{"formula": "hydrogen transfer from adsorbed SiH2N(C(CH3)(NCH3))(CH3) to the Ru/Si-terminated CsCl-type RuSi(110) surface leaving adsorbed SiHN(C(CH3)(NCH3))(CH3)", "xc": "rev-vdW-DF2", "Si-H distance in the transition state (breaking bond) [Å]": 3.58, "magnitude of the transition state's imaginary frequency (rigid slab) [cm-1]": 473, "net Bader charge on the adsorbate in the transition state [e]": -0.13, "zero-point correction to the forward barrier [eV]": -0.09}